Simulation summary

rhombohedral AlInS3 (space group R3c) by LDA -> hole effective mass mh* harmonically averaged over directions 0.637 m0
K2MgTe2 (space group Ibam) by PBEsol -> hole effective mass mh* harmonically averaged over directions 1.566 m0, G_VRH 6.96 GPa, modulus of elasticity (Hill average) 18.46 GPa, Voigt-Reuss-Hill Poisson ratio ν_VRH 0.326, polycrystalline longitudinal sound velocity 2.891 km/s
NaAgTe (space group Cmme) by r2SCAN (remark: doubtful: it relaxed to a cell whose proportions differ from the given one's by over 8%) -> hole effective mass mh* harmonically averaged over directions 0.859 m0, G_VRH 4.42 GPa, modulus of elasticity (Hill average) 12.14 GPa, Voigt-Reuss-Hill Poisson ratio ν_VRH 0.375, polycrystalline longitudinal sound velocity 2.240 km/s
monoclinic ordered Sb2S0.5Se0.5Te2 (space group Pm) by r2SCAN+D3(BJ) (remark: doubtful) -> hole effective mass mh* harmonically averaged over directions 0.306 m0